First-principles data

orthorhombic MnCu₃Zn₄ (space group Pmma)
functional: DFT-r2SCAN
average Bader charge of Mn: 0.49 e
average Bader charge of Cu: -0.20 e
average Bader charge of Zn: 0.03 e

tetragonal Ru₂AlGe (space group P4/mmm)
functional: DFT-r2SCAN
interband contribution to ε2 at 3 eV: 18
interband contribution to ε2 at 5 eV: 7.3

tetragonal VWFe₂ (space group P4/mmm)
functional: DFT-r2SCAN
interband contribution to ε2 at 3 eV: 21
interband contribution to ε2 at 5 eV: 11

triclinic TcHICl₆ (space group P1)
functional: r2SCAN+rVV10
formation energy per atom: -0.74 eV/atom